Computed values

Q: What does r2SCAN+U give for TlPbCuSiO4 (#4)?
A: The volume is 16.5 Å³/atom.

Task: estimate the r2SCAN result for Ti4V4Fe14NiBeSi8 (#216).
Answer: site magnetic moment (max.) 1.49 μB, saturation magnetic polarisation J_s 0.07 T and absolute value of the spin polarization at E_F 3 %

Q: What does HSE06 give for Mg2HgCdZn2As4 (#110)?
A: The computed VBM–CBM gap is 0.69 eV.

Task: estimate the r2SCAN+rVV10 result for PdS2 (#14).
Answer: D_calc 4.94 g/cm^3, E_compound − E_competing phases -28 meV atom⁻¹ and cohesive energy of the solid 3.87 eV atom⁻¹
Experimentally, PdS2 (Pbca) has a density of 4.75 g/cm³.